Computed values

At the HSE06 hybrid DFT level, Ba₂Cu₂S₅Zr (space group C2/m) shows a theoretical least direct gap of 1.14 eV.
According to r2SCAN meta-GGA, NiSiTa (space group Pnma) has a volume of 13 Å³/atom.
At the DFT (PBEsol) level, Au₂SnZn₂ (space group I4/mmm) (wavelength: 633, thickness: 10) shows a mean absorption of a small sphere in water from 400 to 700 nm of 11.2 μm² per μm³, a mean absorption of a small sphere in water from 700 to 1350 nm of 2.2 μm² per μm³ and a mean ε2 of the transitions between bands from 800 to 2500 nm of 59.4.
According to r2SCAN meta-GGA, RhZr (space group Pm-3m) has a density of 9.12 g/cm³, an energy above competing phases of 74 meV/atom, a cohesive energy of 6.35 eV/atom and a states at Fermi level of 0.91 per eV per atom.